Formula	System	Theory	Remark	Soft-mode frequency along a [cm-1]	Soft-mode frequency along b [cm-1]	Soft-mode frequency along c [cm-1]	Soft-mode share of the ionic permittivity along a	Soft-mode share of the ionic permittivity along b	Soft-mode share of the ionic permittivity along c
Ruddlesden-Popper Sr4Ti3O10 supercell (2 f.u.) containing 2 K on the Sr sublattice and 2 Ta on the Ti sublattice	minimum-energy arrangement found, unstressed, space group C2, Ruddlesden-Popper parent axes a ≤ b	PBEsol	the same calculation in r2SCAN+rVV10 missed its lab check; the Ruddlesden-Popper cell can't hold tilts that may lower it; the cell is polar, so this may be a frozen ferroelectric's response	38	38	123	0.11	0.13	0.11
(100) TiO2/GeO2 SL (anatase)	2 and 1 cation planes in turn, stress-free, space group Imma, the ideal anatase cell's axes	r2SCAN+rVV10	this method missed its lab check	191	287	155	0.22	0.67	0.16
perovskite SrHfO3 with 2 Sn for Hf in 8 formula units	one quasi-random cell, stress-free, space group P21/m, pseudocubic axes a ≤ b ≤ c	LDA	the same calculation in r2SCAN+rVV10 missed its lab check	137	142	207	0.23	0.13	0.18
Ba-substituted rocksalt SrO (8 Ba_Sr per 16-f.u. cell)	one quasirandom arrangement, vanishing stress tensor, sp. gr. P1, pseudocubic directions labeled so that a ≤ b ≤ c	LDA	the same calculation in r2SCAN+rVV10 missed its lab check; the cell is polar, so this may be a frozen ferroelectric's response	63	56	56	0.26	0.15	0.63
Ca5Hf4O13 in the Ruddlesden-Popper structure	Cmc21 symmetry, no applied stress, a ≤ b in the frame of the ideal RP cell	LDA	the same calculation in r2SCAN+rVV10 missed its lab check	180	180	85	0.11	0.11	0.13
Sr-substituted rutile TiO2 (12-f.u. supercell, 1 Sr_Ti, 1 oxygen vacancy)	minimum-energy configuration among those examined, no residual stress, sp. gr. P1, rutile parent-cell axes (a ≤ b)	LDA	the same calculation in r2SCAN+rVV10 missed its lab check; the rutile cell is probably only metastable; the rutile cell is partly reconstructed; the rutile cell can't hold a distortion that may lower it; the cell is polar, so this may be a frozen ferroelectric's response; undoped rutile TiO2 comes out much too soft	82	82	82	0.14	0.16	0.10